DFT results

PBE0-D3(BJ) on r2SCAN+rVV10 geometries predicts that the reaction Si-N + H2 → Si-H + H-N of one molecule with one Si-N bond in Si<sub>2</sub>N<sub>2</sub>O in non-crystalline form (N bound to 3 Si is displaced from Si with 1 O and 3 N ligands, at a single representative 1.75 Å bond forming Si–N–Si angles of 119° and 132°) (remark: a learned potential made the glass) has a calculated E<sub>g</sub>(Γ) before the molecule arrives of 5.38 eV, a calculated supercell band gap at Γ with the unreacted molecule nearby of 5.42 eV and a calculated zone-centre energy gap of the cell at the product geometry of 5.44 eV.
r2SCAN+rVV10 gives the reaction O-H* + O-HfI3* → (O)2HfI2* + HI (later ligand exchange; following O-H* + HfI4 → O-HfI3* + HI; the grafted Hf is bonded to two O and one OH of the surface) on monoclinic HfO<sub>2</sub>(-111) with hydroxyl coverages of 2.3 OH/nm² (terminal) and 2.3 OH/nm² (bridging) (A = 1.31 nm² per surface cell) a R(H-I) in the transition-state geometry, new bond of 1.68 Å, a TS bond length of the O–H bond that is cleaved of 1.85 Å, a R(Hf-I) in the transition-state geometry, shorter of the two bonds broken of 3.21 Å, a TS bond length of the longer of the two Hf–I bonds that are cleaved of 3.55 Å and a lower bound on the imaginary frequency of the transition state of 257 cm-1.
r2SCAN predicts that Sn substituting for Zn, with H added, near the a-Al<sub>2</sub>O<sub>3</sub>/a-InGaZn<sub>4</sub>O<sub>7</sub> interface (6.8 Å deep in a-InGaZn<sub>4</sub>O<sub>7</sub>, measured from interface 1) (remark: one site in one model; shallow levels aren't counted) has a charge state stable throughout the band gap of amorphous InGaZn<sub>4</sub>O<sub>7</sub> of 3 e.
r2SCAN predicts that an O atom (bonded to 3 In and 1 Ga; to 2 In and 1 Ga without the defect; 3.64 Å from the defect) at an O vacancy holding one H (charge -1; as H on metal; the missing O was bonded to 1 In, 2 Ga and 1 Zn; nearest metals Ga at 1.3 Å, In at 1.7 Å, Zn at 2.7 Å, Ga at 3.1 Å and Zn at 3.3 Å) in non-crystalline In–Ga–Zn oxide with [In]:[Ga]:[Zn] = 2:1:3 (remark: such values missed their lab check; a learned potential made the glass; metals trap two of the electrons, and in HSE06 such forms are almost never as stable as charge +1) has a ¹⁷O quadrupolar coupling constant C_Q of -2.52 MHz and an asymmetry parameter of the nuclear quadrupole interaction of 0.79.
r2SCAN-D4//ωB97X-D3(BJ) gives RuH<sub>2</sub>⁻ formation by electron attachment to gas-phase RuH<sub>3</sub> with loss of a neutral hydrogen atom (remark: not checked against measurements) a minimum energy thermochemically required for the reaction at 0 K of 1.77 eV.
r2SCAN gives an O atom (neighbours In at 2.09 Å (which has 3 O), In at 2.09 Å (6 O), In at 2.12 Å (6 O); 2.88 Å from the defect) at an O vacancy holding one H (charge 0; as H on metal; the missing O was bonded to 1 In, 1 Ga and 2 Zn; nearest metals Ga at 1.9 Å, Zn at 2.4 Å, Zn at 2.5 Å, In at 2.9 Å and Ga at 3.4 Å) in a-InGaZnO<sub>4</sub> model prepared by cooling at 270 K/ps (remark: a learned potential made the glass; this form is never the stable one in HSE06) an integrated s spin density within the atom's PAW sphere of 0.006 electrons and a p-projected spin density integrated over the atomic PAW sphere of 0.053 electrons.
optB88-vdW//rev-vdW-DF2 predicts that the elementary step CHCHCC* + * → CHCC* + CH* on Ru(10-15) (remark: the same calculation in rev-vdW-DF2 missed its lab check) has an activation energy from the adsorbed reactant of 1.02 eV.
r2SCAN predicts that the Σ25 (430)[001] symmetric tilt grain boundary in diamond-cubic C (remark: not checked against measurements) has an ideal work of separation of 7.68 J m-2.